First-principles data

| crystal | symmetry | method | volume [Å³/atom] |
|---|---|---|---|
| Sc4Ir2Mg | R-3m | r2SCAN meta-GGA | 19.8 |